Simulation summary

Ag-Cu-Ni-Sn compound Ag₂Cu₃NiSn₂ (space group R3m), P = 3 GPa; GGA-PBE; relative volume variation: -2.817 %
CrSi2 (space group P6422), at 4.5 GPa; GGA-PBE; relative volume variation: -2.163 %
titanium tin sulfide TiSnS₄ (space group P3m1), P = 1.5 GPa; PBE+D3(BJ); relative volume variation: -3.712 %
HfSi4CGe4 (space group R3m), at 7.5 GPa; r²SCAN; relative volume variation: -7.622 %
GeBi₃InTe₇ (space group P3m1), P = 1 GPa; rVV10; relative volume variation: -2.613 %
iron cobalt gallium carbide Fe₃Co₃Ga₂C (space group P4mm), P = 6 GPa; GGA-PBE; relative volume variation: -3.042 %
hafnium vanadium titanium oxide HfVTiO₆ (space group P3m1), P = 5 GPa; DFT-LDA; relative volume variation: -1.666 %
D022 Al₃Ta, P = 4 GPa; GGA-PBEsol; relative volume variation: -2.681 %
Ir-Rh-Cu compound IrRhCu₆ (space group P6̄m2), P = 4 GPa; GGA-PBEsol; relative volume variation: -1.900 %
Cr-Fe-Cu-In compound CrFeCuIn (space group P4mm), P = 8 GPa; GGA-PBEsol (remark: not the ground state); relative volume variation: -5.654 %
Ta-Ru-Co-Al compound TaRuCoAl (space group P4mm), P = 4 GPa; GGA-PBEsol; relative volume variation: -1.703 %
AlBN₂ (space group P3̄m1), P = 0.5 GPa; PBE+D3(BJ); relative volume variation: -2.088 %